Calculated properties

crystal	space group	method	formation energy per atom [eV/atom]
Gd8RhTa7O32	C2, No. 5	r2SCAN	-3.31